Computed values

With HSE06 on r2SCAN geometries, we obtain for a Zn atom (neighbours O at 1.91, 2.00 and 2.02 Å; nearest metal Ga at 2.70 Å; 3.17 Å from the defect) at an O vacancy holding one H (charge 0; as H on metal; the missing O was bonded to 2 Ga and 1 Zn; nearest metals Ga at 1.8 Å, Zn at 2.0 Å, Ga at 2.4 Å, Ga at 2.6 Å and Zn at 3.2 Å) in amorphous Ga-Zn oxide (Ga:Zn = 2:1) (remark: not checked against measurements; a learned potential made the glass; it may ionize in a larger cell; the isotropic part lacks core polarization; this form is never the stable one in HSE06) a ⁶⁷Zn isotropic hf coupling of 161 MHz, a principal ⁶⁷Zn hyperfine coupling constant of smallest magnitude of 150 MHz, an intermediate-magnitude principal value of the ⁶⁷Zn hyperfine tensor of 154 MHz and a largest-magnitude ⁶⁷Zn A-tensor principal component of 179 MHz.
Calculations on a Zn atom (neighbours O at 1.87, 1.93 and 1.99 Å; nearest metal Ga at 3.06 Å; 2.1 Å from the defect) at an O vacancy with one H 3.0 Å away (charge 0; as H on metal; the missing O was bonded to 2 Ga and 1 Zn; the metals nearest to the vacant site are Zn at 2.1 Å, In at 2.1 Å, In at 2.5 Å, Ga at 3.2 Å and Ga at 3.6 Å) in amorphous phase of In-Ga-Zn-O with 2:3:1 cation stoichiometry with HSE06 on r2SCAN geometries (remark: not checked against measurements; a learned potential made the glass; the isotropic part lacks core polarization; this form is never the stable one in HSE06) yield a ⁶⁷Zn isotropic hf coupling of 25.0 MHz, a principal ⁶⁷Zn hyperfine coupling constant of smallest magnitude of 20.0 MHz, an intermediate-magnitude principal value of the ⁶⁷Zn hyperfine tensor of 23.2 MHz and a largest-magnitude ⁶⁷Zn A-tensor principal component of 31.6 MHz.
With LAK on r2SCAN geometries, we obtain for a Zn atom (neighbours O at 1.90, 1.92 and 2.05 Å; nearest metal Zn at 2.88 Å; 2.09 Å from the defect) at an O vacancy with one H 4.0 Å away (charge 0; as H on metal; the missing O was bonded to 2 In and 2 Zn; the metals nearest to the vacant site are Ga at 1.8 Å, In at 2.0 Å, Zn at 2.1 Å, Zn at 2.8 Å and Zn at 3.3 Å) in amorphous phase of In-Ga-Zn-O with 1:1:2 cation stoichiometry (remark: not checked against measurements; a learned potential made the glass; the isotropic part lacks core polarization; this form is never the stable one in HSE06) a ⁶⁷Zn isotropic hf coupling of 19.3 MHz, a principal ⁶⁷Zn hyperfine coupling constant of smallest magnitude of 10.9 MHz, an intermediate-magnitude principal value of the ⁶⁷Zn hyperfine tensor of 15.9 MHz and a largest-magnitude ⁶⁷Zn A-tensor principal component of 31.1 MHz.